First-principles data

HSE12s run on Hf4O, (010) slab, about 14 Å thick, with tin in place of the outermost hafnium finished: WF = 4.50 eV
r2SCAN run on Ti5MnIr6(001) (P2/m), t_film = 19.8 Å (remark: not the ground state) finished: specific surface energy = 2.09 J m-2